Computed values

TaSbF10 (P-1) by r2SCAN and r2SCAN+rVV10 => highest polar LO phonon frequency 773 cm^-1
LaBiAl2O6 (Imm2) by r²SCAN => highest polar LO phonon frequency 769 cm^-1
Y2S3 (Pnma) by r²SCAN => highest polar LO phonon frequency 342 cm^-1
Cl1 Lu1 O4 W1 (P-1) by r²SCAN => highest polar LO phonon frequency 1008 cm^-1
C6H8AgIN2 (P-1) by r2SCAN and r2SCAN+rVV10 => highest polar LO phonon frequency 3502 cm^-1
K3BiS3 (P213) by r2SCAN and r2SCAN+rVV10 => highest polar LO phonon frequency 320 cm^-1
B1 O3 Rh1 (R-3c) by r²SCAN => highest polar LO phonon frequency 1330 cm^-1
Rh1 Sn1 Ti1 (Cm) by r²SCAN => highest polar LO phonon frequency 280 cm^-1
LaAsO3 (P21/c) by r²SCAN => highest polar LO phonon frequency 801 cm^-1
Cu2WO5 (C2/m) by r2SCAN and HSE06 => highest polar LO phonon frequency 1013 cm^-1
Bi2AuF12 (P-1) by r2SCAN+rVV10 and HSE06 => highest polar LO phonon frequency 610 cm^-1
Ba1 Co2 O7 Si2 (C2/c) by r2SCAN+U and HSE06 => highest polar LO phonon frequency 1037 cm^-1
iridium diphosphide (P2_1/c) by r²SCAN => highest polar LO phonon frequency 484 cm^-1
F6 Mg1 Sn1 V1 (P-31c) by r2SCAN+U and HSE06 => highest polar LO phonon frequency 531 cm^-1
Cs1 Pr1 Te3 Zn1 (Cmcm) by r2SCAN and r2SCAN+rVV10 => highest polar LO phonon frequency 192 cm^-1
CsBa2SnS4Cl (I4/mcm) by r2SCAN and r2SCAN+rVV10 => highest polar LO phonon frequency 407 cm^-1
CdGa4P4S (R3m) by r²SCAN => highest polar LO phonon frequency 390 cm^-1
cubic barium fluoride by r²SCAN => highest polar LO phonon frequency 340 cm^-1; vs experimental value: zone-centre LO phonon 319 cm⁻¹ (fluorite)
Mn2 Sb2 Sr1 (P-3m1) by r2SCAN+rVV10 and HSE06 => highest polar LO phonon frequency 220 cm^-1
O23 Rb6 Si10 (Amm2) by r²SCAN => highest polar LO phonon frequency 1155 cm^-1
Gd11Y5O24 (C2) by r2SCAN and HSE06 => highest polar LO phonon frequency 603 cm^-1
Ge1 Hg1 Se1 (Pmn2_1) by r2SCAN and r2SCAN+rVV10 => highest polar LO phonon frequency 236 cm^-1
Fe1 K2 Li3 O4 (P2_1/c) by r2SCAN+U and HSE06 => highest polar LO phonon frequency 705 cm^-1
Ag2 Fe1 O8 Rb1 V2 (P-3) by r2SCAN+U and HSE06 => highest polar LO phonon frequency 968 cm^-1